[r2SCAN] CsSbBr6 (R-3, #148): magnetization M = 0.00 μB/atom
[G0W0 from r²SCAN, before the exciton] MgAl2GeO6 (R3, #146): calculated G0W0 band gap without excitonic effects = 7.66 eV
[r²SCAN+U] Cs2Fe2U3O13 (R-3m, #166): E_form = -2.64 eV atom⁻¹
[r2SCAN] HfZr2Ir3Sb3 (P3m1, #156): crystallographic density Dx = 11.43 g/cm3, E_coh = 6.28 eV atom⁻¹
[r2SCAN] KCoFeO4 (Cc, #9): crystallographic density Dx = 3.23 g/cm3, decomposition energy ΔEd (compound minus competing phases) = 49 meV per atom, E_coh = 4.61 eV atom⁻¹
[r2SCAN] CsNbBr3 (P6_3/mmc, #194): volume = 32.7 Å³ per atom
[r²SCAN+rVV10] Tl2Cd3Te4 (I-42d, #122): crystallographic density Dx = 7.14 g/cm3, E_coh = 2.41 eV atom⁻¹
[r2SCAN] fcc Pr (Fm-3m, #225) (remark: 4f moments left out): magnetization M = 0.00 μB/atom